DFT results

formula, symmetry, system, theory, remark, formation energy [eV]
Lu2TiO5, C2/c, "neutral Lu vacancy, 32-atom cell, from the pure elements", MACE-MPA-0 (machine-learned potential), -, 11.68
Fe-Ir-Zn-Ga compound FeIr4ZnGa2, "P4/mmm, No. 123", "neutral Ir_{Ga} (site 1 of 2), 32-atom cell, from the pure elements", r²SCAN, -, 2.44
AgCu8In3, P3m1, "neutral Cu vacancy (site 4 of 4), 36-atom cell, from the pure elements", PBEsol, -, 0.89
sodium cadmium tin oxide Na2CdSnO4, "P2/m, No. 10", "neutral Na_{Sn}, 32-atom cell, from the pure elements", SevenNet-l3i5 (machine-learned potential), -, 4.63
Mg2Zn3S4Se, Imm2, "neutral Zn vacancy (site 1 of 3), 30-atom cell, from the pure elements", PBEsol, doubtful, 4.11
Cd4Zn4S7Te, "Pm, No. 6", "neutral V_{Cd} (site 4 of 4), 32-atom cell, from the pure elements", BEEF-vdW, doubtful: it includes the strain energy of another functional's geometry, 2.81
Sc4SnC2Sb, P-6m2, "neutral Sb vacancy, 32-atom cell, from the pure elements", SOGGA11, -, 1.52
Ba2Fe2OS2F2, "I4/mmm, No. 139", "neutral V_{O}, 36-atom cell, from the pure elements", WC, doubtful: it includes the strain energy of another functional's geometry, 3.71
Fe-Ga compound Fe8Ga, "I4/mmm, No. 139", "neutral V_{Fe} (8-fold site), 27-atom cell, Ga-rich", PET-OMat-S (machine-learned potential), -, 2.12
LiGaI4, I-4, "neutral Li vacancy, 48-atom cell, from the pure elements", PBEsol, -, 3.36
Zr-V-Mo compound ZrV4Mo, "F-43m, No. 216", "neutral v_{Mo}, 24-atom cell, from the pure elements", PBEsol, -, 4.87
Ag5BiTe6, C2/m, "neutral Te-on-Ag antisite (site 1 of 3), 36-atom cell, from the pure elements", HSE06, doubtful: it includes the strain energy of another functional's geometry, 0.13